According to HSE12+SOC, trigonal AlGa<sub>5</sub>P<sub>4</sub>As<sub>2</sub> (P3m1) has a theoretical smallest direct gap of 1.881 eV.

At the DFT (LDA) level, rhombohedral Cd<sub>2</sub>Li<sub>2</sub>PAs (R3m) shows a mean electron mass of 0.04 m_e.